Simulation summary

MoO2F2 adsorbed on Mo(321) by RPBE//rev-vdW-DF2 (remark: the same calculation in rev-vdW-DF2 missed its lab check; some starts fell apart, so it may be short-lived) → adsorption energy (negative if bound) -3.37 eV, formation energy (against Mo(s), HF(g), H2O(g) and H2(g)) -4.09 eV
Al(NMe2)3 adsorbed on bare monoclinic HfO2(-111), coverage 0.76 per nm², intact by r2SCAN+rVV10 (remark: not checked against measurements; counts from the monomer, though the vapour can be largely dimers) → adsorption energy (negative if bound) -4.24 eV
ClF3 on substrate-free graphene, coverage 0.77 × 10¹⁴ cm⁻², molecular state by rev-vdW-DF2//r2SCAN+rVV10 (remark: not checked against measurements) → adsorption energy (negative if bound) -0.40 eV
RuCpEt(CO)2 adsorbed on TiN(111), with a full layer of NH in the places of the next N, coverage 1.08 per nm², intact by vdW-DF2 (remark: not checked against measurements; an idealized termination) → adsorption energy (negative if bound) -0.63 eV
HCOOH adsorbate on a bare silicon (100) substrate, p(2×2) buckled-dimer surface, coverage 0.85 × 10¹⁴ cm⁻², molecular state by RPBE-D3//r2SCAN+rVV10 (remark: the same calculation in r2SCAN+rVV10 missed its lab check; at best metastable, as a reacted form is lower in r2SCAN+rVV10) → adsorption energy (negative if bound) -1.08 eV
SiCl4 adsorbed on fluorinated anatase TiO2(001), with 4.7 terminal F per nm², coverage 0.78 × 10¹⁴ cm⁻², molecular state by r2SCAN+rVV10 (remark: not checked against measurements; the real surface's reconstruction is left out) → adsorption energy (negative if bound) -1.03 eV
SiH4 on clean β-Ga2O3(010), coverage 0.73 × 10¹⁴ cm⁻², molecular state by RPA@PBEsol//r2SCAN+rVV10 (remark: not checked against measurements; partly dissociated, with a bond stretched by over 18%; the surface is metastable, as it has a lower form; at best metastable, as a reacted form is lower in r2SCAN+rVV10) → adsorption energy (negative if bound) -1.07 eV
Si2H6 adsorbed on AlN(0001), with NH2 on three in four of the top Al atoms and NH3 on the rest, coverage 1.00 per nm², intact by r2SCAN+rVV10 (remark: not checked against measurements; the slab has an unscreened polarization field) → adsorption energy (negative if bound) -0.33 eV